Relaxed structures from a DFT study of these cases:
- Si(NCO)4 adsorbed on a full inhibitor layer of (dimethylamino)trimethylsilane (bound by SiMe3(NMe2) + H* → SiC3H9* + C2H7N; 2.8 per nm²) on amorphous SiO2 with 4.1 OH per nm²
- the reaction O-[C3H9Si]* + Si(NCO)4 → O-Si(NCO)3* + [C3H9Si]NCO at a full inhibitor layer of (dimethylamino)trimethylsilane (bound by SiMe3(NMe2) + H* → SiC3H9* + C2H7N; 2.8 per nm²) on amorphous SiO2 with 4.1 OH per nm²
- the reaction O-H* + Si(NCO)4 → O-Si(NCO)3* + HNCO at a full inhibitor layer of (dimethylamino)trimethylsilane (bound by SiMe3(NMe2) + H* → SiC3H9* + C2H7N; 2.8 per nm²) on amorphous SiO2 with 4.1 OH per nm²
- Si(NCO)4 adsorbed on a full inhibitor layer of (dimethylamino)trimethylsilane (bound by SiMe3(NMe2) + H* → SiC3H9* + C2H7N; 2.8 per nm²), less one molecule per cell, on amorphous SiO2 with 4.1 OH per nm²
- the reaction O-H* + Si(NCO)4 → O-Si(NCO)3* + HNCO at a full inhibitor layer of (dimethylamino)trimethylsilane (bound by SiMe3(NMe2) + H* → SiC3H9* + C2H7N; 2.8 per nm²), less one molecule per cell, on amorphous SiO2 with 4.1 OH per nm²
- the reaction O-[C3H9Si]* + Si(NCO)4 → O-Si(NCO)3* + [C3H9Si]NCO at a full inhibitor layer of (dimethylamino)trimethylsilane (bound by SiMe3(NMe2) + H* → SiC3H9* + C2H7N; 2.8 per nm²), less one molecule per cell, on amorphous SiO2 with 4.1 OH per nm²

They can include metastable forms and reference structures, such as a clean host or a free molecule. Learned potentials proposed many of the starting structures, and made any amorphous part.

A slab (C15H43N3O63Si34), relaxed in r2SCAN+rVV10 with the first 34 atoms held:
158
Lattice="12.0481 0 0 -0.1842 12.0409 0 0 0 30" pbc="T T F"
H 6.495 8.504 6
H 1.397 2.37 6.221
H 5.891 4.253 6.189
H 11.44 11.547 6.235
O 0.269 11.591 6.618
O 0.771 2.226 6.933
O 8.161 3.645 7.092
H 10.633 4.226 7.212
Si 6.606 3.958 7.436
Si 6.571 8.685 7.449
Si 0.771 0.764 7.654
O 7.192 10.182 7.744
H 2.94 4.14 7.884
Si 9.444 3.98 8.027
O 5.941 2.668 8.148
O 7.549 7.546 8.092
O 5.076 8.57 8.086
O 2.237 0.405 8.21
O 6.488 5.182 8.481
O 9.145 0.083 8.704
O 11.695 0.874 8.784
O 9.067 5.368 8.81
O 3.884 10.753 8.875
O 9.703 2.679 8.951
Si 7.654 6.183 8.968
Si 7.948 10.878 9.001
Si 3.326 0.06 9.346
Si 10.2 1.178 9.301
Si 4.285 9.267 9.312
O 8.806 9.659 9.647
O 2.968 8.441 9.835
O 6.863 11.426 10.101
O 5.329 9.28 10.562
O 2.308 11.819 10.685
Si 2.991 4.317 9.329
O 2.956 5.908 9.496
O 4.461 1.174 9.662
Si 5.342 2.531 9.65
O 4.361 3.761 9.978
O 1.781 3.609 10.142
O 7.365 6.447 10.546
Si 2.822 7.039 10.615
O 6.543 2.673 10.73
O 10.341 1.111 10.91
Si 9.232 9.502 11.21
O 1.396 6.8 11.376
O 10.717 10.061 11.448
O 11.763 3.292 11.591
O 4.127 7.042 11.595
O 9.048 3.213 11.72
Si 1.338 3.346 11.679
Si 7.13 11.496 11.7
O 9.031 7.998 11.756
Si 10.457 2.396 11.897
Si 7.587 2.507 11.947
Si 4.975 8.409 11.921
Si 7.696 7.098 11.993
Si 2.025 0.332 12.125
O 7.865 0.919 12.068
O 8.252 10.426 12.08
O 2.035 1.965 12.2
O 0.311 11.947 12.351
O 6.413 7.965 12.518
O 1.786 4.591 12.651
O 5.906 11.147 12.687
O 3.961 9.264 12.847
Si 11.391 10.73 12.76
Si 1.234 6.121 12.864
O 8.016 6.011 13.146
O 0.268 9.516 13.307
O 2.77 11.664 13.251
O 10.64 1.96 13.437
O 7.05 2.989 13.393
O 11.868 5.952 13.669
O 1.946 7.287 13.765
O 10.275 11.392 13.755
Si 3.391 10.32 13.933
H 9.779 3.817 14.165
Si 1.142 8.612 14.325
Si 5.958 11.36 14.316
Si 10.122 0.802 14.459
O 6.057 0.9 14.521
H 4.544 3.973 14.502
Si 8.627 5.73 14.616
H 1.397 2.034 14.723
Si 7.181 2.04 14.729
O 8.598 1.244 14.791
O 9.187 4.222 14.807
O 9.808 6.794 14.949
O 2.293 9.592 14.882
O 4.598 10.722 14.906
O 7.226 10.706 15.035
Si 11.397 6.583 15.131
H 0.348 3.317 15.343
O 0.055 8.032 15.36
H 3.726 1.211 15.512
C 4.417 4.305 15.539
C 1.041 2.523 15.633
H 4.929 5.263 15.635
H 3.35 4.462 15.692
O 10.896 0.821 15.846
O 7.517 5.94 15.787
O 6.714 2.804 16.063
H 1.9 2.994 16.103
H 9.436 8.831 16.13
H 10.052 10.478 16.051
H 1.466 11.403 16.348
O 11.783 5.704 16.424
C 4.108 1.424 16.507
Si 5.139 2.973 16.63
C 9.39 9.811 16.601
Si 7.676 10.513 16.634
Si 0.149 1.315 16.733
H 6.173 8.555 16.763
H 4.648 0.543 16.857
H 3.258 1.557 17.18
C 0.909 11.821 17.188
H 8.67 0.741 17.317
Si 7.55 5.935 17.394
C 6.348 9.441 17.376
H 5.41 10.001 17.409
H 2.747 5.463 17.452
H 0.201 11.06 17.528
C 7.877 0.054 17.613
H 6.929 0.593 17.573
H 1.51 8.233 17.554
H 9.793 9.739 17.614
Si 0.379 6.033 17.947
N 5.975 6.21 17.94
H 10.955 3.027 17.978
H 1.848 4.032 17.985
N 8.153 4.484 17.995
N 8.575 7.146 17.989
H 11.876 8.466 18.027
H 1.619 11.992 18
C 1.977 5.105 18.136
C 0.713 7.849 18.192
C 11.518 2.133 18.252
H 6.582 9.134 18.397
C 5.165 3.216 18.483
C 5.121 6.802 18.537
H 7.861 11.83 18.662
H 10.843 1.461 18.788
H 4.128 3.324 18.812
C 8.247 3.568 18.762
H 5.547 2.298 18.938
H 0.26 2.43 18.946
H 5.72 4.054 18.888
H 10.234 5.35 18.917
C 8.954 7.767 18.943
O 4.256 7.338 19.104
H 2.344 5.261 19.154
H 1.028 7.986 19.231
C 11.249 5.476 19.286
O 8.377 2.67 19.492
H 11.556 4.529 19.729
O 9.358 8.412 19.826
H 11.227 6.223 20.082

A slab (C12H44O60Si33), relaxed in r2SCAN+rVV10 with the first 34 atoms held:
149
Lattice="12.0481 0 0 -0.1842 12.0409 0 0 0 27.5" pbc="T T F"
H 6.495 8.504 6
H 1.397 2.37 6.221
H 5.891 4.253 6.189
H 11.44 11.547 6.235
O 0.269 11.591 6.618
O 0.771 2.226 6.933
O 8.161 3.645 7.092
H 10.633 4.226 7.212
Si 6.606 3.958 7.436
Si 6.571 8.685 7.449
Si 0.771 0.764 7.654
O 7.192 10.182 7.743
H 2.94 4.14 7.884
Si 9.444 3.98 8.027
O 5.941 2.668 8.148
O 7.549 7.546 8.092
O 5.076 8.57 8.086
O 2.237 0.405 8.21
O 6.488 5.182 8.481
O 9.145 0.083 8.704
O 11.695 0.874 8.784
O 9.067 5.368 8.81
O 3.884 10.753 8.875
O 9.703 2.679 8.951
Si 7.654 6.183 8.968
Si 7.948 10.878 9
Si 3.326 0.06 9.347
Si 10.2 1.178 9.301
Si 4.285 9.267 9.312
O 8.806 9.659 9.647
O 2.968 8.441 9.835
O 6.863 11.426 10.101
O 5.329 9.28 10.562
O 2.308 11.819 10.685
Si 3.016 4.288 9.326
O 3.036 5.885 9.447
O 4.475 1.158 9.662
Si 5.364 2.512 9.662
O 4.38 3.737 9.993
O 1.801 3.574 10.131
O 7.311 6.426 10.522
Si 2.863 7.012 10.558
O 6.549 2.627 10.773
O 10.344 1.103 10.91
O 1.414 6.751 11.247
Si 9.199 9.499 11.214
O 10.655 10.086 11.517
O 11.775 3.24 11.605
O 4.142 7.027 11.572
Si 1.346 3.29 11.665
O 9.046 7.967 11.659
Si 7.096 11.487 11.723
O 9.057 3.183 11.753
Si 10.462 2.361 11.941
Si 7.718 7.077 11.931
Si 4.991 8.384 11.912
Si 7.615 2.463 11.981
Si 1.991 0.278 12.129
O 7.916 0.877 12.084
O 8.15 10.342 12.102
O 2.02 1.909 12.213
O 0.287 11.879 12.381
O 6.439 7.947 12.493
O 1.819 4.551 12.603
Si 1.224 6.069 12.712
Si 11.36 10.684 12.842
O 5.877 11.281 12.776
O 4.038 9.227 12.902
O 8.104 6.003 13.064
O 2.712 11.554 13.233
O 11.782 5.942 13.342
O 0.186 9.432 13.383
O 10.65 1.873 13.463
O 7.095 2.893 13.458
O 1.913 7.199 13.668
O 10.301 11.336 13.905
Si 3.34 10.241 13.955
Si 1.082 8.46 14.321
H 7.607 8.665 14.372
Si 5.872 11.382 14.422
Si 10.169 0.778 14.556
Si 8.385 6.497 14.6
O 8.323 8.104 14.689
O 6.061 0.898 14.839
Si 7.236 2.009 14.828
O 8.627 1.173 14.902
H 4.142 3.356 14.884
Si 11.458 6.248 14.921
O 2.261 9.433 14.86
H 1.871 0.974 14.993
O 4.471 10.781 14.959
H 4.837 4.973 15.07
O 9.874 6.134 15.093
O 7.057 10.537 15.108
O 0.008 7.738 15.301
C 4.399 4.132 15.612
H 7.375 4.813 15.648
O 7.337 5.781 15.59
H 1.329 2.511 15.667
O 10.947 0.903 15.947
C 1.633 1.492 15.925
O 0.097 5.197 15.928
O 6.982 3.001 16.082
H 3.462 4.47 16.064
H -0.039 10.286 16.059
H 9.652 9.318 16.283
H 2.557 1.545 16.5
H 6.539 7.771 16.619
Si 7.338 10.15 16.728
Si 0.275 0.597 16.822
Si 5.566 3.468 16.9
C 0.382 10.8 16.923
H 5.243 8.905 17.018
C 9.157 9.957 17.011
H 1.445 10.562 16.976
H 9.629 10.941 16.988
H 4.547 1.204 17.167
H 10.323 3.13 17.188
C 6.299 8.673 17.178
H 9.441 4.643 17.397
H 7.399 0.472 17.53
Si 11.833 5.083 17.568
C 4.787 2.049 17.812
C 10.289 4.057 17.763
H 6.426 5.644 17.781
H 10.638 7.249 17.811
H -0.107 10.378 17.803
C 6.764 11.556 17.8
H 5.681 11.662 17.774
H 1.663 3.473 17.86
H 9.327 9.543 18.01
H 0.311 7.449 18.144
C 6.07 4.702 18.194
H 2.137 5.133 18.234
H 6.426 8.45 18.242
H 3.857 2.419 18.255
C 1.335 4.396 18.338
C 11.508 6.778 18.275
C 0.016 1.169 18.573
H 5.42 1.696 18.626
H 11.851 2.227 18.685
H 10.088 3.803 18.807
H 6.858 4.28 18.824
H 5.212 4.91 18.84
H 7.045 11.342 18.836
H 11.238 0.608 19.019
H 0.915 0.942 19.154
H 11.304 6.693 19.347
H 1.203 4.198 19.404

A slab (C16H44N4O64Si34), relaxed in r2SCAN+rVV10 with the first 34 atoms held:
162
Lattice="12.0481 0 0 -0.1842 12.0409 0 0 0 30" pbc="T T F"
H 6.495 8.504 6
H 1.397 2.37 6.221
H 5.891 4.253 6.189
H 11.44 11.547 6.236
O 0.269 11.591 6.618
O 0.771 2.226 6.933
O 8.161 3.645 7.092
H 10.633 4.226 7.212
Si 6.606 3.958 7.436
Si 6.571 8.685 7.449
Si 0.771 0.764 7.654
O 7.192 10.182 7.744
H 2.94 4.14 7.884
Si 9.444 3.98 8.027
O 5.941 2.668 8.148
O 7.549 7.546 8.092
O 5.076 8.57 8.086
O 2.237 0.405 8.21
O 6.488 5.182 8.481
O 9.145 0.083 8.704
O 11.695 0.874 8.784
O 9.067 5.368 8.81
O 3.884 10.753 8.875
O 9.703 2.679 8.951
Si 7.654 6.183 8.968
Si 7.948 10.878 9.001
Si 3.326 0.06 9.346
Si 10.2 1.178 9.301
Si 4.285 9.267 9.312
O 8.806 9.659 9.647
O 2.968 8.441 9.835
O 6.863 11.426 10.101
O 5.329 9.28 10.562
O 2.308 11.819 10.685
Si 3.018 4.299 9.322
O 3.054 5.895 9.442
O 4.473 1.158 9.661
Si 5.358 2.512 9.656
O 4.372 3.734 9.995
O 1.789 3.612 10.127
O 7.34 6.432 10.533
Si 2.865 7.015 10.558
O 6.551 2.635 10.749
O 10.335 1.108 10.912
O 1.402 6.754 11.223
Si 9.208 9.508 11.211
O 10.66 10.126 11.479
O 11.771 3.244 11.59
O 4.134 7.029 11.583
O 9.049 3.19 11.738
Si 1.341 3.311 11.657
O 9.057 7.983 11.688
Si 7.098 11.482 11.721
Si 10.455 2.374 11.934
Si 4.988 8.389 11.918
Si 7.605 2.471 11.961
Si 7.728 7.083 11.953
Si 2.005 0.305 12.126
O 7.89 0.884 12.084
O 8.171 10.359 12.101
O 2.048 1.94 12.188
O 0.285 11.945 12.363
O 6.438 7.953 12.497
O 1.779 4.575 12.611
Si 1.18 6.092 12.689
Si 11.349 10.751 12.8
O 5.887 11.227 12.77
O 4.003 9.244 12.869
O 8.111 6.018 13.101
O 2.713 11.585 13.244
O 11.733 5.972 13.324
O 0.188 9.505 13.332
O 7.062 2.918 13.421
O 10.643 1.915 13.464
O 1.849 7.236 13.646
Si 3.339 10.255 13.943
O 10.283 11.386 13.863
Si 1.045 8.525 14.28
H 4.165 2.999 14.397
Si 5.89 11.348 14.414
Si 10.136 0.815 14.543
H 4.779 4.65 14.549
H 7.554 8.579 14.477
H 1.205 1.532 14.588
Si 8.375 6.442 14.663
O 6.037 0.879 14.764
Si 7.183 2.015 14.779
O 8.285 8.045 14.805
O 2.24 9.458 14.842
O 8.593 1.223 14.862
Si 11.439 6.316 14.9
O 4.488 10.745 14.951
C 4.285 3.838 15.087
O 9.886 6.073 15.146
O 7.099 10.565 15.126
O -0.077 7.836 15.24
O 4.484 7.256 15.327
H 3.279 4.166 15.36
C 1.473 1.713 15.63
O 7.348 5.695 15.641
H 7.363 4.728 15.726
H 2.513 1.415 15.758
H 1.398 2.791 15.789
O 0.278 5.378 15.907
C 3.546 6.955 15.948
O 10.869 0.908 15.957
O 6.834 2.988 16.029
H 9.851 10.006 15.952
H 0.178 10.433 16.145
Si 5.268 3.354 16.592
N 2.588 6.685 16.617
Si 0.284 0.8 16.733
Si 7.525 10.308 16.748
H 4.505 0.988 16.89
H 6.474 8.068 16.907
C 9.312 9.809 16.879
H 1.633 10.914 17.023
C 0.552 11.05 16.962
Si 1.199 5.884 17.146
H 9.413 8.745 17.09
H 5.327 9.341 17.35
H 8.237 0.605 17.391
H 5.857 5.639 17.393
C 6.369 9.02 17.43
C 4.527 1.899 17.488
H 6.504 0.296 17.572
H 9.792 10.37 17.684
C 7.311 11.901 17.686
H 3.495 2.145 17.751
H 9.619 3.37 17.763
C 5.416 4.741 17.822
H 9.514 6.399 17.928
H 0.11 10.663 17.882
N 1.656 4.518 18.025
N 0.309 6.927 18.12
H 4.421 4.995 18.194
H 7.964 3.162 18.312
C 0.084 1.549 18.419
H 5.055 1.698 18.423
H 11.84 2.598 18.397
H 7.845 6.426 18.473
H 6.589 8.851 18.488
C 8.991 3.289 18.655
H 6.01 4.438 18.687
C 8.879 6.358 18.816
C -0.05 7.825 18.823
H 7.458 11.696 18.751
H 11.37 0.997 18.975
H 1.016 1.462 18.986
C 2.126 4.046 19.026
H 9.28 2.379 19.184
H 9.089 7.234 19.434
O 11.603 8.675 19.515
Si 9.156 4.776 19.753
O 2.582 3.513 19.953
N 10.794 4.777 20.342
C 11.786 5.315 20.735
H 6.993 4.638 20.948
O 0.742 5.796 21.107
C 8.046 4.649 21.239
H 8.247 3.735 21.801
H 8.193 5.495 21.914

A slab (C12H35N3O63Si33), relaxed in r2SCAN+rVV10 with the first 34 atoms held:
146
Lattice="12.0481 0 0 -0.1842 12.0409 0 0 0 30" pbc="T T F"
H 6.495 8.504 6
H 1.397 2.37 6.221
H 5.891 4.253 6.189
H 11.44 11.547 6.235
O 0.269 11.591 6.618
O 0.771 2.226 6.933
O 8.161 3.645 7.092
H 10.633 4.226 7.212
Si 6.606 3.958 7.436
Si 6.571 8.685 7.449
Si 0.771 0.764 7.654
O 7.192 10.182 7.744
H 2.94 4.14 7.884
Si 9.444 3.98 8.027
O 5.941 2.668 8.148
O 7.549 7.546 8.092
O 5.076 8.57 8.086
O 2.237 0.405 8.21
O 6.488 5.182 8.481
O 9.145 0.083 8.704
O 11.695 0.874 8.784
O 9.067 5.368 8.81
O 3.884 10.753 8.875
O 9.703 2.679 8.951
Si 7.654 6.183 8.968
Si 7.948 10.878 9.001
Si 3.326 0.06 9.346
Si 10.2 1.178 9.301
Si 4.285 9.267 9.312
O 8.806 9.659 9.647
O 2.968 8.441 9.835
O 6.863 11.426 10.101
O 5.329 9.28 10.562
O 2.308 11.819 10.685
Si 3.02 4.298 9.325
O 3.048 5.894 9.449
O 4.473 1.159 9.662
Si 5.362 2.512 9.659
O 4.378 3.737 9.994
O 1.798 3.607 10.137
O 7.334 6.432 10.531
Si 2.867 7.017 10.563
O 6.551 2.633 10.759
O 10.342 1.108 10.91
O 1.41 6.762 11.241
Si 9.215 9.496 11.204
O 10.681 10.092 11.442
O 11.772 3.255 11.591
O 4.137 7.033 11.585
O 9.053 3.186 11.748
Si 1.342 3.313 11.667
O 9.056 7.973 11.684
Si 7.107 11.476 11.722
Si 10.463 2.373 11.932
Si 4.987 8.394 11.921
Si 7.61 2.465 11.97
Si 7.725 7.08 11.951
Si 2.008 0.303 12.129
O 7.9 0.878 12.079
O 8.184 10.354 12.094
O 2.037 1.937 12.202
O 0.296 11.918 12.357
O 6.438 7.955 12.498
O 1.784 4.577 12.621
Si 1.194 6.098 12.706
Si 11.359 10.717 12.767
O 5.904 11.222 12.782
O 3.998 9.245 12.877
O 8.108 6.009 13.094
O 2.726 11.597 13.25
O 11.746 5.985 13.336
O 0.19 9.472 13.314
O 7.077 2.897 13.44
O 10.669 1.893 13.453
O 1.865 7.236 13.672
O 10.259 11.344 13.792
Si 3.344 10.263 13.953
Si 1.05 8.526 14.291
Si 5.912 11.335 14.429
Si 10.162 0.764 14.499
H 7.547 8.571 14.463
H 4.21 3.047 14.551
H 4.885 4.678 14.69
Si 8.377 6.437 14.654
O 6.07 0.863 14.796
O 8.631 1.186 14.848
Si 7.227 1.991 14.795
O 8.283 8.04 14.783
Si 11.443 6.326 14.91
O 2.225 9.487 14.854
H 1.726 1.402 14.951
O 4.503 10.737 14.957
O 9.89 6.079 15.142
O 7.12 10.541 15.127
C 4.38 3.879 15.239
O -0.066 7.843 15.264
H 0.945 2.937 15.36
O 4.473 7.294 15.409
H 3.395 4.238 15.546
O 7.354 5.687 15.634
H 7.411 4.724 15.741
C 1.395 2.035 15.78
O 10.944 0.771 15.88
O 0.28 5.383 15.915
H 9.947 10.026 15.909
C 3.524 7 16.017
O 6.935 2.958 16.063
H 2.287 2.33 16.329
H 1.023 10.894 16.56
Si 5.405 3.348 16.701
N 2.549 6.749 16.67
Si 7.611 10.277 16.73
Si 0.198 1.094 16.842
C 9.402 9.778 16.82
H 4.496 1.024 16.947
H 6.566 8.037 16.924
H 9.504 8.704 16.974
Si 1.196 5.866 17.164
H 8.313 0.585 17.368
C 6.48 8.989 17.449
H 5.437 9.313 17.401
C 0.777 11.538 17.407
H 5.886 5.657 17.511
H 6.594 0.235 17.598
C 4.657 1.891 17.589
H 9.881 10.296 17.654
C 7.413 11.864 17.682
H 1.71 11.735 17.944
H 3.687 2.192 17.992
H 11.184 3.011 18.014
N 1.736 4.489 17.985
C 5.65 4.694 17.959
H 0.119 10.983 18.077
N 0.275 6.797 18.228
C 11.56 2.026 18.299
H 5.267 1.596 18.444
H 6.732 8.82 18.5
H 6.46 4.432 18.645
H 4.742 4.798 18.559
H 10.724 1.456 18.713
H 7.596 11.655 18.74
C -0.059 7.81 18.778
H 0.242 2.149 19.101
C 2.06 4.052 19.058
O 11.627 8.756 19.351
O 2.39 3.561 20.06

A molecule (C4H9NOSi), relaxed in r2SCAN+rVV10:
16
C4H9NOSi
Si -0.041 0.051 0.045
C -0.574 -0.763 1.63
H -1.663 -0.787 1.706
H -0.212 -1.791 1.687
H -0.189 -0.223 2.497
C -0.6 1.823 -0.017
H -0.217 2.384 0.837
H -1.69 1.888 0.002
H -0.251 2.316 -0.926
C -0.645 -0.9 -1.436
H -0.301 -0.445 -2.367
H -1.737 -0.924 -1.461
H -0.29 -1.932 -1.415
O 3.917 -0.513 -0.527
C 2.806 -0.246 -0.272
N 1.688 0.061 0.018

A slab (C13H36N4O64Si33), relaxed in r2SCAN+rVV10 with the first 34 atoms held:
150
Lattice="12.0481 0 0 -0.1842 12.0409 0 0 0 30" pbc="T T F"
H 6.495 8.504 6
H 1.397 2.37 6.221
H 5.891 4.253 6.189
H 11.44 11.547 6.235
O 0.269 11.591 6.618
O 0.771 2.226 6.933
O 8.161 3.645 7.092
H 10.633 4.226 7.212
Si 6.606 3.958 7.436
Si 6.571 8.685 7.449
Si 0.771 0.764 7.654
O 7.192 10.182 7.744
H 2.94 4.14 7.884
Si 9.444 3.98 8.027
O 5.941 2.668 8.148
O 7.549 7.546 8.092
O 5.076 8.57 8.086
O 2.237 0.405 8.21
O 6.488 5.182 8.481
O 9.145 0.083 8.704
O 11.695 0.874 8.784
O 9.067 5.368 8.81
O 3.884 10.753 8.875
O 9.703 2.679 8.951
Si 7.654 6.183 8.968
Si 7.948 10.878 9.001
Si 3.326 0.06 9.346
Si 10.2 1.178 9.301
Si 4.285 9.267 9.312
O 8.806 9.659 9.647
O 2.968 8.441 9.835
O 6.863 11.426 10.101
O 5.329 9.28 10.562
O 2.308 11.819 10.685
Si 3.014 4.304 9.326
O 3.053 5.899 9.448
O 4.472 1.159 9.662
Si 5.356 2.514 9.656
O 4.369 3.735 9.993
O 1.79 3.629 10.147
O 7.295 6.459 10.516
Si 2.867 7.019 10.565
O 6.54 2.639 10.76
O 10.333 1.102 10.908
O 1.415 6.776 11.245
Si 9.205 9.475 11.212
O 10.685 10.021 11.485
O 11.732 3.279 11.555
O 4.134 7.038 11.591
Si 1.299 3.331 11.664
O 9.005 7.962 11.72
Si 7.11 11.472 11.719
O 9.034 3.184 11.76
Si 10.446 2.375 11.92
Si 4.967 8.408 11.922
Si 7.592 2.459 11.972
Si 7.663 7.079 11.953
Si 1.992 0.304 12.125
O 7.894 0.876 12.071
O 8.2 10.367 12.093
O 1.971 1.938 12.196
O 0.304 11.849 12.355
O 6.403 7.961 12.531
O 1.706 4.586 12.643
Si 1.176 6.132 12.717
O 3.958 9.282 12.836
Si 11.376 10.653 12.802
O 5.91 11.209 12.779
O 7.97 5.931 13.038
O 11.708 6.154 13.288
O 2.727 11.639 13.265
O 10.697 1.877 13.426
O 7.05 2.859 13.446
O 0.19 9.409 13.377
O 1.926 7.221 13.683
O 10.307 11.316 13.84
Si 3.345 10.292 13.939
Si 1.115 8.494 14.335
Si 5.927 11.306 14.425
Si 10.21 0.759 14.488
Si 8.395 6.001 14.607
H 4.28 3.297 14.701
O 9.703 6.954 14.74
O 6.082 0.831 14.813
O 8.661 1.129 14.813
Si 7.257 1.931 14.779
H 5.128 4.842 14.766
Si 11.252 6.525 14.828
O 2.257 9.506 14.87
O 4.514 10.72 14.95
H 1.932 1.649 14.991
H 6.434 7.024 15.073
O 7.128 10.521 15.133
H 0.93 3.095 15.219
O 8.89 4.579 15.212
O 4.568 7.5 15.182
C 4.583 4.111 15.366
O 0.098 7.783 15.38
O 7.178 6.578 15.492
C 1.436 2.276 15.737
H 8.223 4.042 15.687
H 3.665 4.58 15.729
O 11.518 5.282 15.829
O 11.01 0.857 15.862
H 10.752 4.687 15.86
O 7.054 2.878 16.081
C 3.831 7.356 16.075
H 9.391 8.661 16.251
H 10.031 10.308 16.293
H 2.219 2.717 16.356
H 1.22 11.156 16.622
Si 7.596 10.292 16.728
Si 0.255 1.305 16.791
Si 5.616 3.453 16.771
C 9.319 9.622 16.756
N 3.035 7.171 16.95
H 4.466 1.252 16.973
H 6.507 8.101 17.188
H 8.488 0.565 17.335
H 5.358 9.453 17.276
C 0.871 11.794 17.437
C 6.372 9.129 17.523
H 6.752 0.342 17.597
C 4.718 2.078 17.642
H 6.811 5.475 17.57
C 7.543 11.899 17.668
H 11.227 3.28 17.843
H 9.621 9.478 17.798
C 6.132 4.741 18.004
H 0.179 11.211 18.05
H 1.922 0.01 18.053
H 3.785 2.467 18.059
C 11.651 2.336 18.195
O 10.532 6.872 18.28
C 11.649 7.193 18.339
H 5.259 5.284 18.378
N 0.732 7.583 18.431
H 5.29 1.68 18.482
Si 2.401 7.459 18.495
H 6.481 9.15 18.61
H 10.872 1.802 18.745
H 7.721 11.687 18.726
H 0.403 2.575 18.9
H 6.621 4.275 18.863
N 3.028 8.874 19.147
C 3.499 9.976 19.151
O 3.96 11.043 19.214
N 2.852 6.184 19.511
C 2.799 5.015 19.783
O 2.789 3.894 20.097

A slab (C13H36N4O64Si33), relaxed in r2SCAN+rVV10 with the first 34 atoms held:
150
Lattice="12.0481 0 0 -0.1842 12.0409 0 0 0 30" pbc="T T F"
H 6.495 8.504 6
H 1.397 2.37 6.221
H 5.891 4.253 6.189
H 11.44 11.547 6.235
O 0.269 11.591 6.618
O 0.771 2.226 6.933
O 8.161 3.645 7.092
H 10.633 4.226 7.212
Si 6.606 3.958 7.436
Si 6.571 8.685 7.449
Si 0.771 0.764 7.654
O 7.192 10.182 7.744
H 2.94 4.14 7.884
Si 9.444 3.98 8.027
O 5.941 2.668 8.148
O 7.549 7.546 8.092
O 5.076 8.57 8.086
O 2.237 0.405 8.21
O 6.488 5.182 8.481
O 9.145 0.083 8.704
O 11.695 0.874 8.784
O 9.067 5.368 8.81
O 3.884 10.753 8.875
O 9.703 2.679 8.951
Si 7.654 6.183 8.968
Si 7.948 10.878 9.001
Si 3.326 0.06 9.346
Si 10.2 1.178 9.301
Si 4.285 9.267 9.312
O 8.806 9.659 9.647
O 2.968 8.441 9.835
O 6.863 11.426 10.101
O 5.329 9.28 10.562
O 2.308 11.819 10.685
Si 3.015 4.304 9.326
O 3.055 5.9 9.449
O 4.472 1.159 9.661
Si 5.357 2.513 9.657
O 4.37 3.735 9.993
O 1.79 3.63 10.147
O 7.292 6.458 10.515
Si 2.867 7.02 10.566
O 6.537 2.635 10.766
O 10.335 1.101 10.907
O 1.416 6.779 11.247
Si 9.206 9.473 11.211
O 10.688 10.013 11.484
O 11.73 3.279 11.554
O 4.133 7.04 11.593
Si 1.297 3.332 11.664
O 9.004 7.959 11.715
Si 7.111 11.47 11.72
O 9.034 3.183 11.755
Si 10.446 2.373 11.918
Si 4.966 8.411 11.924
Si 7.595 2.454 11.974
Si 7.662 7.08 11.95
Si 1.989 0.303 12.124
O 7.9 0.873 12.07
O 8.201 10.364 12.092
O 1.966 1.937 12.194
O 0.302 11.842 12.351
O 6.403 7.963 12.529
O 1.703 4.587 12.644
Si 1.176 6.135 12.719
O 3.955 9.29 12.831
Si 11.379 10.644 12.801
O 5.913 11.21 12.783
O 7.973 5.933 13.036
O 11.71 6.165 13.29
O 2.723 11.641 13.266
O 10.693 1.872 13.424
O 0.193 9.401 13.378
O 7.065 2.849 13.455
O 1.931 7.222 13.682
O 10.307 11.306 13.837
Si 3.342 10.295 13.94
Si 1.12 8.492 14.34
Si 5.927 11.301 14.429
Si 10.22 0.748 14.486
Si 8.395 6.022 14.604
H 4.352 3.286 14.677
H 5.186 4.839 14.703
O 9.705 6.973 14.734
O 6.092 0.825 14.821
O 8.672 1.11 14.823
Si 7.272 1.919 14.787
Si 11.252 6.534 14.83
O 2.257 9.509 14.875
H 1.921 1.759 14.987
H 6.441 7.062 15.043
O 4.508 10.727 14.95
O 4.58 7.501 15.103
O 7.116 10.499 15.14
H 0.868 3.176 15.157
O 8.885 4.603 15.222
C 4.642 4.122 15.32
O 0.106 7.784 15.392
O 7.177 6.614 15.476
C 1.395 2.393 15.706
H 8.22 4.047 15.677
H 3.716 4.592 15.661
O 11.043 0.845 15.846
H 10.718 4.702 15.844
O 11.497 5.282 15.824
C 3.861 7.294 15.999
O 7.081 2.87 16.086
H 9.396 8.702 16.24
H 2.153 2.883 16.32
H 9.988 10.36 16.391
Si 7.548 10.266 16.746
H 1.346 11.333 16.707
Si 0.241 1.407 16.776
Si 5.657 3.501 16.754
C 9.284 9.631 16.797
N 3.092 7.037 16.88
H 4.414 1.358 17.013
H 6.488 8.056 17.185
H 5.311 9.389 17.239
H 8.361 0.563 17.36
C 6.325 9.082 17.513
C 0.927 11.968 17.493
H 6.631 0.279 17.606
H 7.067 5.376 17.571
C 4.712 2.184 17.664
H 11.048 3.333 17.739
C 7.437 11.871 17.686
H 9.567 9.434 17.835
C 6.216 4.811 17.948
H 1.936 0.25 18.134
C 11.552 2.447 18.132
H 3.8 2.629 18.076
H 5.418 5.533 18.134
H 0.249 11.356 18.093
O 10.546 6.822 18.279
C 11.705 6.887 18.351
Si 2.454 7.378 18.416
H 5.272 1.779 18.508
N 0.849 6.918 18.469
H 6.406 9.112 18.602
H 10.823 1.875 18.71
H 7.613 11.666 18.746
H 0.279 2.791 18.822
N 2.6 9.02 18.759
H 6.49 4.362 18.906
C 3.261 10.001 18.966
O 3.847 10.985 19.175
N 3.316 6.495 19.572
C 3.556 5.429 20.075
O 3.838 4.428 20.597
